Computed values

- hydroxylated monoclinic ZrO2(-111), with 4.5 bridging OH per nm², reaction Hf(NO3)4 → Hf(NO3)3* + NO3*, 1.33 nm² cell, gas at 10 Pa: transition-state theory on rev-vdW-DF2//r2SCAN+rVV10 (remark: this method missed its lab check on sticking probabilities; a higher saddle may lie on the way) log10 of the reverse rate constant in s⁻¹ at 250 °C 8.5